Computed values

At the r²SCAN level, a Ga atom (bonded to 4 O; 3.21 Å from the defect) at an O vacancy holding one H (charge -1; as H on metal; the missing O was bonded to 3 Ga; nearest metals Ga at 1.5 Å, Ga at 1.5 Å, Ga at 1.8 Å, Ga at 3.3 Å and Ga at 3.5 Å) in gallium zinc oxide (amorphous, 5 Ga per 1 Zn) (remark: not checked against measurements; a learned potential made the glass; metals trap two of the electrons; without the cell's charged background, about 0.2 eV higher per unit of positive charge; with the core hole its sign may differ) shows an initial-state Ga 1s core-level binding energy shift relative to the Ga average in the defect-free film of -0.12 eV and an initial-state Ga 1s core-level binding energy shift relative to the same atom in the defect-free structure of -0.19 eV.